Computed values

| Formula | Symmetry | Theory | Adsorption energy of CO at a cation site [eV] |
|---|---|---|---|
| Sr3Sn2O7 (100) surface | Cmcm, No. 63 | r2SCAN | -0.28 |